DFT results

Crystal & Theory & Remark & Thermochemical threshold energy at 0 K [eV] \\
\hline
gas-phase electron-impact dissociative ionization Pd(CO) + e⁻ → CO⁺ + Pd + 2e⁻ & PBE0-D3(BJ)//ωB97X-D3(BJ) & not checked against measurements & 15.95 \\